Simulation summary

formula  space group  case  theory  calculated band-gap energy [eV]
Mg3Ti4Al  P4/mmm  at the lattice parameters of Mg3Sc4Al  rSCAN  0.00
SrGeAs2O8  C2/m  -  HSE06  4.98
Li4NCl  R-3m  +0.5% biaxial strain parallel to (0001)  WC  1.74
Cu2HgTiS4  I-42m  -  HSE06  1.27
K2Ba2BiSb  P-4m2  2/2 SL  PBEsol  0.91
LaOsSi3  I4mm  -1% biaxial strain parallel to (001)  HSE06  0.00
Ga3BAs4  P-4m2  -  HSE06  1.20
BaAu2GeSe4  I222  on the lattice of BaAu2SiSe4  HSE06  1.23
WZrTa2Ge2  I4mm  -  HSE06  0.00
Ba2Nb2O7  C2/m  -  DD-RSH-CAM  7.69
Y4Se3STe2  C2  -  HISS  2.65
Al2BPAs2  P3m1  under 12 GPa  LDA (VWN)  0.28
Pt5IrGe2Si  Amm2  -  HSE06  0.00
NiAsTe  Pmn21  -  PBEsol  0.00
CsAgO2  C2/c  at the lattice parameters of RbAgO2  HSE06  2.83
CrFeCoSi  F-43m  -  HISS  0.00
BaBi2Te4  R-3m  -  DD-RSH-CAM  1.00
In2Ga2As3Sb  P3m1  +0.8% [1-100] uniaxial strain  PBEsol+D3(BJ)  0.00
Au3Sn2In  P-6m2  -  HSE06  0.00
iron diboride (FeB2)  P6/mmm  at the lattice parameters of MoB2  optB88-vdW  0.00
SrLuAuS3  Cmcm  -  DD-RSH-CAM  3.05
kesterite Ag2ZnSnTe4  -  (001)-plane biaxial strain: +2.25%, cell clamped out of plane  WC  0.00
Sc2HfN  Immm  -1.2% biaxial strain parallel to (001)  HSE06  0.00
Mg2Cd2S3Se  R3m  -  HSE06  2.26